{"formula": "NiAs-type TiS", "xc": "PBE", "remark": "doubtful: it includes the strain energy of another functional's geometry", "energy of formation [eV per atom]": -1.44, "measured": "formation enthalpy -271.96 kJ/mol (NiAs type, 298 K)"}
{"formula": "ordered Mg₀.₁₂₅Zn₀.₈₇₅O", "sg": "Pm", "xc": "PBE+D3(BJ)", "remark": "doubtful: it includes the strain energy of another functional's geometry", "energy of formation [eV per atom]": -1.59}
{"formula": "ordered PtS₀.₂Se₁.₂Te₀.₆", "sg": "P3m1", "xc": "r2SCAN+D3(BJ)", "energy of formation [eV per atom]": -0.41}
{"formula": "ilmenite-type NiTiO₃", "xc": "PBE+U", "energy of formation [eV per atom]": -2.61, "measured": "formation enthalpy -287.35 kcal/mol, or -2.4921 eV/atom (298 K)"}
{"formula": "Hg6 S5 Se1", "sg": "P3m1", "xc": "PW91", "energy of formation [eV per atom]": -0.44}
{"formula": "Si2 Sn1", "sg": "I4/mmm", "xc": "PET-OMAD-S (machine-learned potential)", "energy of formation [eV per atom]": 0.31}
{"formula": "ordered Ba₀.₅Sr₀.₅Hf₀.₅Ti₀.₅O₃", "sg": "Pmm2", "xc": "r2SCAN", "remark": "doubtful: it includes the strain energy of another functional's geometry", "energy of formation [eV per atom]": -3.59}
{"formula": "NaH6TeO6F", "sg": "R3", "xc": "SevenNet-0 (machine-learned potential)", "energy of formation [eV per atom]": -1.27}
{"formula": "La2PtAlSi2", "sg": "Imm2", "xc": "r2SCAN", "remark": "doubtful: it includes the strain energy of another functional's geometry", "energy of formation [eV per atom]": -1.00}
{"formula": "Ag2In", "sg": "Amm2", "xc": "PBE+D3(BJ)", "remark": "doubtful: it includes the strain energy of another functional's geometry", "energy of formation [eV per atom]": -0.01}
{"formula": "Si5GeN8", "sg": "Pm", "xc": "PET-OMAD-S (machine-learned potential)", "energy of formation [eV per atom]": -1.07}
{"formula": "Lu3 O7 Ta1", "sg": "Cmmm", "xc": "SCAN", "remark": "doubtful: it includes the strain energy of another functional's geometry", "energy of formation [eV per atom]": -3.71}
{"formula": "S3 Si1 Zn1", "sg": "R3c", "xc": "WC", "energy of formation [eV per atom]": -0.65}
{"formula": "S3 W1", "sg": "Imma", "xc": "PBEsol", "energy of formation [eV per atom]": -0.30}
{"formula": "ordered Ba₀.₅Ca₀.₅ZrO₃", "sg": "Amm2", "xc": "PBE", "energy of formation [eV per atom]": -3.24}
{"formula": "Au3 Sn1", "sg": "Fm-3m", "xc": "PET-OMat-S (machine-learned potential)", "energy of formation [eV per atom]": -0.03}